Simulation summary

We ran r²SCAN on LaIn (Cmcm) and found that its partial DOS of La 5d states at EF per eV and La atom is 1.17, its partial DOS of La 4f states at EF per eV and La atom is 0.050, its partial DOS of In 5s states at EF per eV and In atom is 0.020 and its partial DOS of In 5p states at EF per eV and In atom is 0.39.
When KPu2F8 (C2/m) is calculated with r2SCAN+U, the partial DOS of Pu 6d states at EF per eV and Pu atom is 0.014, the partial DOS of Pu 5f states at EF per eV and Pu atom is 3.93 and the partial DOS of F 2p states at EF per eV and F atom is 0.049.
When Zn3Al2 (Fddd) is calculated with r²SCAN, the partial DOS of Zn 3d states at EF per eV and Zn atom is 0.010 and the partial DOS of Al 3p states at EF per eV and Al atom is 0.29.
When Er5Co4Si14 (P2_1/c) is calculated with r²SCAN, the partial DOS of Er 5d states at EF per eV and Er atom is 0.43, the partial DOS of Co 3d states at EF per eV and Co atom is 0.50 and the partial DOS of Si 3p states at EF per eV and Si atom is 0.14.
We ran r²SCAN on La4MgNi2 (Cc) and found that its partial DOS of La 5d states at EF per eV and La atom is 1.10, its partial DOS of La 4f states at EF per eV and La atom is 0.11 and its partial DOS of Ni 3d states at EF per eV and Ni atom is 0.29.
We ran r²SCAN on La2PtAl6Ge4 (R-3m) and found that its partial DOS of La 5d states at EF per eV and La atom is 0.48, its partial DOS of La 4f states at EF per eV and La atom is 0.072, its partial DOS of Pt 5d states at EF per eV and Pt atom is 0.076, its partial DOS of Al 3p states at EF per eV and Al atom is 0.13, its partial DOS of Ge 4s states at EF per eV and Ge atom is 0.022 and its partial DOS of Ge 4p states at EF per eV and Ge atom is 0.12.
We ran r²SCAN on BaAc2Tl3 (P4/mmm) and found that its partial DOS of Ba 5d states at EF per eV and Ba atom is 0.56, its partial DOS of Ac 6d states at EF per eV and Ac atom is 0.86, its partial DOS of Ac 5f states at EF per eV and Ac atom is 0.096, its partial DOS of Tl 6s states at EF per eV and Tl atom is 0.045 and its partial DOS of Tl 6p states at EF per eV and Tl atom is 0.54.
We ran r²SCAN on ZrTi2Pd3 (P4/mmm) and found that its partial DOS of Zr 4d states at EF per eV and Zr atom is 0.99, its partial DOS of Ti 3d states at EF per eV and Ti atom is 1.27 and its partial DOS of Pd 4d states at EF per eV and Pd atom is 0.29.